Calculated properties

formula	functional	remark	Em of the substitutional Ag–Ru vacancy pair [eV]
volume diffusion of silver in ruthenium	RPBE	the same calculation in r2SCAN missed its lab check	2.17